Simulation summary

| Formula | Symmetry | Case | Theory | Remark | Result |
|---|---|---|---|---|---|
| clean, distorted cubic TaN(100) surface | - | surface N atom (bonded to 4 Ta, and to Si of the adsorbate; 0.3 Å above the adsorbate-free surface's top heavy atom) beside reacted SiCl4 (split into Si (on N) and 4 × Cl (on Ta)), areal coverage of 0.65 per square nanometer | r2SCAN+rVV10 | the thin slab distorts; the surface is metastable, as it has a lower form; other products may be lower | shortest N-Ta bond distance 2.24 Å; maximum N–Ta bond length 2.25 Å; bond length between surface N and adsorbate Si 1.85 Å |
| dried a-SiO2 with strained, exposed Si atoms and 1.4 free OH groups per nm² | - | surface Si atom (bonded to 4 O, and to O of the adsorbate; 1.5 Å below the adsorbate-free surface's top heavy atom) beside intact adsorbed acetone, areal coverage of 0.69 per square nanometer | PBEsol ΔSCF on r2SCAN+rVV10 geometries | its lab check passed, but had no case like this; one small patch, and a learned potential made the glass; the surface is metastable, as it has a lower form; at best metastable, as a reacted form is lower | binding energy Eb of the silicon 2p3/2 level with respect to the vacuum level of the surface without adsorbates (calibrated to one measured line) 109.21 eV; silicon 2p3/2 core-electron binding energy shift (ΔCEBE) from the same level in the substrate 0.64 eV |
| free-standing (100) slab of tetragonal (P42/nmc) ZrO2 with 8 cation layers | - | O exchanged for NH on both surfaces at 1 per 37 Å² each, indexed to lattice parameters 3.6, 3.6 and 5.2 Å | r2SCAN+rVV10 | not checked against measurements; it may have no barrier to the lower form; only metastable | longitudinal surface stress along the 5.20 Å edge of the surface cell (negative if compressive) 1.39 N/m; surface stress σs perpendicular to the 5.20 Å cell vector (negative if compressive) 6.58 N/m; absolute in-plane shear surface stress parallel to the 5.20 Å cell edge 0.19 N/m |
| bixbyite In2O3 | Ia-3 | Al on In's site next to C on O's site, charge +2, C1 symmetry, local vibrational mode: the 3rd highest of 7 | HSE06 at r2SCAN's lattice | its lab check passed, but had no case like this; the structure may be metastable in r2SCAN | harmonic vibrational frequency 824 cm⁻¹ |
| aqueous equilibrium C10H13N2O8³⁻ ⇌ C10H12N2O8⁴⁻ + H⁺ | - | ligand, in any protonation state: ethylenediaminetetraacetate | r2SCAN-D4/SMD//B3LYP-D4 with no outer waters and a literature proton hydration energy | the same calculation in ωB97M-V/SMD missed its lab check; the method's mean absolute error on like measurements is 3.4 log units | pK_a at 25 °C 17.6 |
| a-InGaO (In:Ga = 3:1) | - | In atom (bonded to 6 O; 3.90 Å from the defect) at interstitial H (charge -1; as H on metal; nearest metals Ga at 1.5 Å, Ga at 3.0 Å, In at 3.0 Å, Ga at 3.1 Å and Ga at 3.2 Å) | LAK on r2SCAN geometries | such values missed their lab check, which had only other elements; a learned potential made the glass; usually not the lowest form at this charge | QCC C_Q for In-115 121 MHz |
| β-Si3N4(0001) with surface densities of 6.0 NH2/nm² and 6.0 NH/nm² | - | etch step (*N)2(*NH)Si(NH2) + HF(g) + HF(g) → (*N)2(*NH)SiF + HF(g) + NH3(g) (HF replacing NH2, with a second HF as the proton's relay), in-plane supercell area: 1.50 nm2 | transition-state theory on r2SCAN+rVV10 | this method missed its lab check on barriers; a higher saddle may lie on the way; the saddle covers only a later part of the step | log10 of the kinetic constant in s⁻¹ for going from an intermediate over the transition state at 25 °C -7.5; log10 of the kinetic constant in s⁻¹ for going from an intermediate over the transition state at 250 °C 1.2; log10 of the kinetic constant in s⁻¹ for going from an intermediate over the transition state at 600 °C 5.9 |
| wurtzite gallium(III) nitride | - | H interstitial complexed with a H interstitial, most stable geometry for each charge state | DD-r2SCAN | the pair may not be bound; not checked against measurements | lowest of the three principal elastic dipole components, charge +2, Fermi level pinned to the VBM (positive = lattice dilation) 12.3 eV; elastic dipole P_mid (intermediate eigenvalue, positive for outward expansion of the crystal), charge +2, EF = VBM 16.8 eV; largest principal value of the elastic dipole tensor in charge state +2 with the Fermi level at the VBM (positive for lattice expansion) 17.4 eV |
| MoI2(a) → MoI(a) + I(a) on the Mo(110) surface with a preadsorbed nitrogen density of 10.7 atoms/nm² | - | periodic surface cell of 1.12 square nanometres | r2SCAN+rVV10//rev-vdW-DF2 | the same calculation in rev-vdW-DF2 missed its lab check on clean surfaces' barriers; the layer has a lower arrangement that the search missed; the barrier may be too high, as the path starts above the reactants' lowest state; the layer rearranges into a higher form than its reference, and a lower one may exist | change in transition-state energy from the clean surface, with both energies relative to the gas 1.86 eV |
| intermetallic La3Sn5 | Cmcm | relaxed using the r2SCAN functional, b the shortest axis and c the longest | r2SCAN + Boltzmann transport with a constant relaxation time | this method missed its lab check on Hall coefficients for a constant mean free path | ordinary Hall coefficient R0 at 295 K in a weak field parallel to a (negative for electron-like carriers) -7.42 ×10⁻¹⁰ m³/C; ordinary Hall coefficient for B ∥ b and ωcτ ≪ 1 at 295 K (RH < 0 for electrons) -11.9 ×10⁻¹⁰ m³/C; normal Hall coefficient at 295 K in a weak magnetic field parallel to c (negative for n-type conduction) -5.25 ×10⁻¹⁰ m³/C; direction-averaged ordinary low-field Hall coefficient RH at 295 K (negative for electrons) -8.17 ×10⁻¹⁰ m³/C |
| Ga–Os pair (neutral atoms, isolated) | - | lowest electronic state found, classical scattering, repulsive part of the potential, vs. center-of-mass energy | scalar-relativistic CCSD(T) | not checked against measurements; less sure, as one determinant describes the pair poorly | transport cross section at 100 eV 4.54 Å² |
| fluorosilicate glass (SiOF) with 7 atomic percent fluorine (model composition Si36F8O68) | - | reaction Si-F + HCl → Si-Cl + HF of one molecule with one Si-F bond, minimum encountered when sampling such bonds | r2SCAN+rVV10 | barely checked against measurements; the glass is a bond-switching model; probably about 0.2 eV too low, to judge by coupled cluster on molecules | relative TS energy ΔETS (w.r.t. the gas-phase reactant and guest-free glass) 1.38 eV |
| amorphous La2O3/amorphous SiO2 heterostructure | - | O atom (bonded to 1 Si at 1.61 Å and 2 La at 2.59 to 2.63 Å; 0.6 Å into the amorphous La2O3 from the interface) in a stack | r2SCAN ΔSCF on HSE06 geometries | atoms' shifts narrowly missed their lab check; one small model of the interface | O 1s core-level shift with respect to the mean binding energy in the a-La2O3 interior 1.65 eV |
| Nb2B3 (niobium boride) | Cmcm | - | PBEsol + Boltzmann transport | the same calculation in r2SCAN missed its lab check | ρph along the a axis at 673 K 30.1 μΩ-cm; phonon-limited electrical resistivity along b at 673 K 40.9 μΩ-cm; ρph along the c axis at 673 K 22.2 μΩ-cm; phonon-limited electrical resistivity at 673 K, averaged over directions 29.2 μΩ-cm |
| amorphous InGaZnO4 quenched at 3 K/ps | - | O atom (bonded to 2 Ga and 1 Zn at 1.83 to 1.99 Å), defect-free quenched configuration #3 | r2SCAN with semicore states | such values missed their lab check; a learned potential made the glass | NQCC C_Q for ¹⁷O 3.92 MHz |
| reaction Sc(CH3CH(CH2)CH3)Br2* → Sc(CH3C(CH2)CH3)Br2* + H* on Al/Sc-terminated Al3Sc(111) | - | - | rev-vdW-DF2 | this method puts whole depositions too far uphill | reaction energy with each species adsorbed separately -0.07 eV |
| O diffusion along the coincidence interface of Mo(110) with Ti-terminated TiN(111) | - | 14:13 surface unit cells, twist angle 0.8°, in-plane strain in TiN of 0.2% and -2.7% | DFT (PBEsol) | the same calculation in r2SCAN missed its lab check; an idealized interface; the saddle lies below the minimum in this method, so it's no true barrier | activation energy in the easiest direction minus the bulk value 1.76 eV; activation energy in the easiest direction minus the bulk value, plus the segregation energy -1.44 eV |
| BPSG oxide with atomic ratios B/Si = 3/14 and P/Si = 2/14 (simulation cell Si28B6P4O75) | - | reaction P-O + H2O → P-OH + H-O of one molecule with one P-O bond, at a representative 1.56 Å P–O bond, attacked P coordinated by 4 O, leaving O by 1 P and 1 Si, P–O–Si angle 151° | PBE0-D3(BJ) on r2SCAN+rVV10 geometries | the glass is a bond-switching model | calculated band gap at Γ of the host cell before the molecule is added 7.81 eV; calculated reactant-state energy gap of the cell at the Gamma point (molecule alongside) 7.79 eV; calculated product-state energy gap of the cell at the Gamma point 7.79 eV |
| a-InGaO (In:Ga = 1:5) | - | H atom (neighbours Ga at 1.56 Å (which has 4 O), Ga at 2.03 Å (5 O); nearest O at 2.32 and 2.45 Å) at interstitial H (charge -1; as H on metal; nearest metals Ga at 1.6 Å, Ga at 2.0 Å, Ga at 2.4 Å, In at 3.1 Å and Ga at 3.2 Å) | HSE06 on r2SCAN geometries | such values missed their lab check, which had only other elements; a learned potential made the glass; usually not the lowest form at this charge | ²H C_Q 0.069 MHz; electric field gradient asymmetry parameter 0.54 |
| reaction Ru(PhEt)(chd)* → Ru(cyclo[CH2CHCHCHCHCH])(PhEt)* + H* on Ru(0001) precovered with 7.5 O per nm² | - | 1.59 nm² cell, PhEt: ethylbenzene, chd: 1,3-cyclohexadiene | harmonic transition-state theory on optB88-vdW//rev-vdW-DF2 | the same calculation in rev-vdW-DF2 missed its lab check on clean surfaces' barriers; may be too fast, as any rise to the separated fragments isn't counted | log10 kf(200 °C) in s⁻¹ 11.5; log10 kf(300 °C) in s⁻¹ 11.8; log10 kf(400 °C) in s⁻¹ 12.1 |
| •N=Si2 center near the interface of Si3N4 on Si(001) | - | 0.1 Å into the amorphous Si3N4 from interface 1, total charge 0, reaction: N-H → bare N + H in a nearby bond | RPBE + transition-state theory with a kT/h prefactor | one path at one site in one model; not checked against measurements | log10 of the ZPE-corrected forward rate constant in s⁻¹ at 125 °C -13.2; log10 of the ZPE-corrected forward rate constant in s⁻¹ at 400 °C -2.3; common logarithm of the zero-point-corrected back-reaction rate in s⁻¹ at 125 °C 6.8; common logarithm of the zero-point-corrected back-reaction rate in s⁻¹ at 400 °C 9.5 |
| GaAs(110), with one OH on each top Ga and one H on each top As | - | etch step *Ga + *AsH2 + HCl(g) → *Ga-Cl + AsH3(g) (HCl turning AsH2 into AsH3; once the site has reacted with 1 HCl), in-plane supercell area: 1.35 nm2 | r2SCAN+rVV10 | not checked against measurements; a barrierless path may exist; a higher saddle may lie on the way; a lower path may exist; a surface atom is also pulled from its site; other bonds change too; the saddle covers only a later part of the step; the surface is metastable, as it has a lower form | intrinsic barrier from the adsorbed state 0.70 eV |
| amorphous oxide with a metal composition of In:Ga:Zn = 3:1:2 | - | O atom (bonded to 1 In and 2 Zn at 1.90 to 2.16 Å), defect-free quenched configuration #4 | LAK on r2SCAN geometries | such values missed their lab check; a learned potential made the glass | NQCC C_Q for ¹⁷O 2.85 MHz |
| amorphous oxide with a metal composition of In:Ga:Zn = 2:1:1 | - | Zn atom (bonded to 4 O; 3.72 Å from the defect) at an O vacancy (charge 0; the missing O was bonded to 1 In, 1 Ga and 2 Zn; nearest metals In at 1.5 Å, Ga at 1.8 Å, Zn at 1.8 Å, Zn at 2.8 Å and Ga at 3.7 Å) | r2SCAN meta-GGA | such values missed their lab check; a learned potential made the glass | C_Q(⁶⁷Zn) 30.5 MHz; electric field gradient asymmetry parameter 0.05 |
| Si4O5N2-covered Si(001) | - | Si atom (bonded to 4 O at 1.59 to 1.77 Å; 1.8 Å from the defect's centre; 4.2 Å into the amorphous Si4O5N2 from the interface) at an N vacancy (charge +1; 3.0 Å into the amorphous Si4O5N2 from the interface) in a stack | HSE06 hybrid DFT | one small model of the interface; atoms move off their sites | IAO-derived net atomic charge q(Si) in the ground state 1.82 e |
| ZrO2 (polar orthorhombic Pca2₁) doped with Mn on 9.38% of the cation sublattice and charge-balanced by vacancies on 4.69% of O sites | - | 0 GPa, Zr29Mn3O61 quasirandom supercell, single configuration | DFT-LDA | not checked against measurements; a more distorted form of the stress-free polar phase is lower | BH 190 GPa; Hill average of the shear modulus, μH 80 GPa |
| gas-phase reaction [Al(OMe)3]2 → 2 Al(OMe)3 | - | - | a collision-limit estimate on PBE0-D3(BJ) | not checked against measurements | log10 k∞ (s⁻¹), upper bound, 200 °C -9.6; log10 k∞ (s⁻¹), upper bound, 300 °C -4.5; log10 k∞ (s⁻¹), upper bound, 400 °C -1.0 |
| single Sb adatom on a freestanding 1T-PtS2 monolayer | - | - | rev-vdW-DF2 | such values missed their lab check | trap level Et − Ev (−/0) 1.11 eV; trap depth Ec − Et (−/0) 0.65 eV; CTL (0/-1) w.r.t. vacuum -5.45 eV |
| c-silicon | - | Mn interstitial, charge +1, spin 2, about C3v symmetry, nucleus: Si with 4 Si at 2.36 to 2.41 Å and 1 Mn at 2.73 Å, 2.73 Å from the atom with the most spin, mean of 3 alike | HSE06 hybrid DFT | the isotropic part lacks core polarization | ²⁹Si principal hyperfine coupling constant (smallest in magnitude) -2.07 MHz; middle principal silicon-29 HFC value by magnitude -2.52 MHz; largest-magnitude principal value of the ²⁹Si hyperfine tensor -6.96 MHz |
| fluorinated wurtzite ZnO(0001), with 5.6 bridging F per nm² | - | band of the symmetric Zn-F stretch of F bonded to three Zn (mixed with the motion of the slab's own bonds; 6 modes per cell), slab model with a cell area of 1.1 nm² | rev-vdW-DF2 | such values missed their lab check in r2SCAN+rVV10; the slab has an unscreened polarization field; less sure, as it couples to atoms that were held | intensity-weighted average harmonic wavenumber 353 cm⁻¹ |
| gas-phase oxidative addition Rh(C2H4)Cp + CH3CH2I → Rh(C2H4)(C2H5)CpI | - | - | ωB97M-V//ωB97X-D3(BJ) | this method missed its lab check on activation energies; backside and radical paths weren't searched | enthalpy barrier at 298 K with respect to the free reactants on the singlet potential energy surface 14.0 kJ mol⁻¹ |
| polar orthorhombic Hf0.75Zr0.25O2 (S.G. 29, Pca21), 1.56% O site vacancies, uncompensated | - | stress-free boundary conditions, one quasirandom Hf24Zr8O63 simulation cell, whole-cell polarization switching that swaps polar and spacer layers | r2SCAN meta-GGA | not checked against measurements; another path to the same state is lower | activation barrier for ferroelectric switching 78.7 meV per formula unit |